HSE06 on r2SCAN+rVV10 geometries run on polar o-HfO2 (100) (bulk Pmn2_1, free-standing slab, 7 cation layers), Miller indices referred to a 3.4 × 5.1 × 3.8 Å cell, clean surface (remark: this method missed its lab check; it may have no barrier to the lower form; only metastable; the k-mesh can miss a band edge) finished: ionisation potential from the bulk valence band maximum averaged over the two faces = 6.38 eV
one-shot HSE06 on r2SCAN+rVV10 orbitals and geometries run on freestanding (100)-oriented tetragonal ZrO2 (P42/nmc) thin film with a thickness of 8 cation layers, indices for (a, b, c) = (3.6, 3.6, 5.2) Å, substitutional NH on O sites, 1 per 37 Å² on each side (remark: not checked against measurements; it may have no barrier to the lower form; sensitive to the arrangement of H; only metastable; the k-mesh can miss a band edge) finished: mean ionization potential (IP) of the top and bottom surfaces = 6.55 eV, χ (mean of both faces) = 1.58 eV, calculated bandgap energy (counting any surface states) = 5.0 eV
r2SCAN+rVV10 run on unsupported 12-cation-layer Hf0.5Zr0.5O2 (011) slab cleaved from the monoclinic P21/c phase, layered order with Hf and Zr each on every other plane, no surface passivation (remark: the same calculation in HSE06 missed its lab check; the k-mesh can miss a band edge) finished: ionisation potential from the bulk valence band maximum averaged over the two faces = 6.31 eV
HSE06 on r2SCAN+rVV10 geometries run on a free-standing (101) film of 4 cation layers cut from anatase (I41/amd) TiO2, bare (remark: this method missed its lab check; the k-mesh can miss a band edge) finished: ionisation potential from the bulk valence band maximum averaged over the two faces = 8.48 eV